{"compound": "ScAlN2", "space_group": "P-6m2", "system": "(11-20) surface, 3.5 Å film", "method": "HSE06", "calculated band-gap energy [eV]": 2.18}
{"compound": "Ti3CN2(001) slab", "space_group": "Immm", "system": "13.5 Å film", "method": "PBEsol", "surface energy per unit area [J m⁻²]": 2.96}
{"compound": "ordered Sn0.5Ge0.5Te", "space_group": "Cm", "method": "r2SCAN", "remark": "doubtful: the cells may differ in a second way, such as a distortion that only some of them made, so their differences needn't come from the stated change", "cell length a [Å]": 7.478, "lattice parameter b [Å]": 4.338, "lattice parameter c [Å]": 8.035}
{"compound": "L12 AuPd3(111) slab", "space_group": "Pm-3m", "system": "9.1 Å film", "method": "PBE", "D(E) averaged from about 0.2 eV below to about 0.2 eV above EF [states/eV per atom]": 1.479}
{"compound": "In2PN", "space_group": "P-4m2", "method": "PET-OMAD-S (machine-learned potential)", "atomic volume [Å3/atom]": 20.0}
{"compound": "Al2Ga2P2AsSb", "space_group": "Cm", "system": "(010) surface, 4.0 Å film", "method": "HSE06@PBE", "VBM depth below vacuum [eV]": 5.86}
{"compound": "ordered Mg0.2Cd0.8S0.2Te0.8(010) slab", "space_group": "Cm", "system": "4.6 Å film", "method": "PBE", "VBM depth below vacuum [eV]": 5.63}
{"compound": "perovskite potassium zinc fluoride", "space_group": "Pm-3m", "method": "PBEsol", "ω_max(Γ) of the simulation cell [cm⁻¹]": 519.2}
{"compound": "Mo", "space_group": "Im-3m", "method": "PBEsol", "D(E) averaged from about 0.2 eV below to about 0.2 eV above EF [states/eV per atom]": 0.624, "average Fermi velocity [10⁵ m/s]": 7.827}
{"compound": "CaGa2GeTe(11-20) slab", "space_group": "P63mc", "system": "6.4 Å film", "method": "PBE", "surface energy per unit area [J m⁻²]": 0.57}
{"compound": "Al11GeH36", "space_group": "C2/m", "method": "r2SCAN0", "calculated largest energy gap near the Fermi level [eV]": 2.817, "calculated energy separation between the highest filled and lowest empty states [eV]": 0.000}
{"compound": "ordered HfSe0.75S1.25", "space_group": "Cm", "system": "atomically thin sheet, 2 layers", "method": "PBE+D3(BJ)", "cleaving energy [J m⁻²]": 0.45}
{"compound": "CaGa", "space_group": "Cmcm", "system": "Sn substituting for Ga, 12.5% Sn", "method": "RPBE", "D(E) averaged from about 0.4 eV below to about 0.4 eV above EF [states/eV per atom]": 0.540}
{"compound": "HfWO4(100) slab", "space_group": "P21", "system": "14.9 Å film", "method": "PET-MAD-S 1.6+D3(BJ) (machine-learned potential)", "surface energy per unit area [J m⁻²]": 1.65}
{"compound": "ordered In0.5Ga0.25Al0.25Sb", "space_group": "R3m", "system": "neutral gallium vacancy, 32-atom cell, from the pure elements", "method": "PBEsol", "formation enthalpy [eV]": 1.86}
{"compound": "SrMgScCd", "system": "(110) film, about 8 Å thick, with Ca for the outermost Sr", "method": "LDA", "vacuum work function [eV]": 3.47}
{"compound": "ordered AlP0.6As0.4(11-20) slab", "space_group": "R3m", "system": "4.0 Å film", "method": "PET-OMAD-S+D3(BJ) (machine-learned potential)", "surface energy per unit area [J m⁻²]": 1.01}
{"compound": "CaEu", "space_group": "P-6m2", "system": "(11-20) surface, 7.8 Å film", "method": "PBE", "calculated band-gap energy [eV]": 0.00}
{"compound": "Ag2In3", "space_group": "P-3m1", "method": "r2SCAN", "D(E) averaged from about 0.2 eV below to about 0.2 eV above EF [states/eV per atom]": 0.377}
{"compound": "rock-salt PbSe", "space_group": "Fm-3m", "system": "Bi substituting for Se, 1 in 16", "method": "PBE", "cell length a [Å]": 6.239, "average bond length at the dopant site (6 nearest neighbors) [Å]": 3.197, "relative change in volume per atom [%]": 0.986}
{"compound": "defect chalcopyrite ZnGa2S4", "space_group": "I-4", "system": "Sb substituting for Zn, 1 in 5", "method": "PET-OMat-S (machine-learned potential)", "ΔE_sub [eV]": 2.76}
{"compound": "ordered Ge1.5Si1.5N4", "space_group": "P-6", "system": "neutral germanium vacancy, 42-atom cell, from the pure elements", "method": "r2SCAN", "remark": "doubtful: it includes the strain energy of another functional's geometry", "formation enthalpy [eV]": 9.11}
{"compound": "lutetium nickel borocarbide (LuNi2B2C)", "space_group": "I4/mmm", "system": "(100) surface plane, 6.9 Å film", "method": "PBEsol", "surface energy per unit area [J m⁻²]": 2.57}
{"compound": "ordered SrHf0.5Ti0.5O3", "space_group": "I4/m", "method": "SevenNet-0 (machine-learned potential)", "atomic volume [Å3/atom]": 13.1}